{"compound": "α-cristobalite SiO2(101) with 4.9 single silanols per nm²", "system": "band of the Si-O stretch of O bonded to Si and Ta (mixed with the Ta-O stretch of O bonded to Si and Ta; one mode per cell) at the reacting site after the step Ta-O-H* + HfCl4 → Ta-O-HfCl3* + HCl (earlier: TaCl5 binds at O-H and loses Cl as HCl, then H2O replaces the grafted group's Cl with OH, releasing HCl (four times)), 1.6 nm² cell", "method": "rev-vdW-DF2", "remark": "the product may have lower forms", "average length of the stretching bonds [Å]": 1.629}